Calculated properties

* Cs<sub>2</sub>MoOF<sub>5</sub> (100) (I4mm, No. 107), 12.9 Å thin film: r²SCAN surface energy 0.14 J/m2
* MgPtCuIn (F-43m), (110) surface, 4.5 Å film: HSEsol (remark: doubtful: it includes the strain energy of another functional's geometry) surface energy 1.12 J/m2
* Ir2Ni3 (R-3m), (10-11) surface, 9.1 Å film: LDA (remark: doubtful: it includes the strain energy of another functional's geometry) surface energy 3.37 J/m2
* K2NiF4-type Sr<sub>2</sub>TiO<sub>4</sub> (100), 7.7 Å thin film: HSE surface energy 1.01 J/m2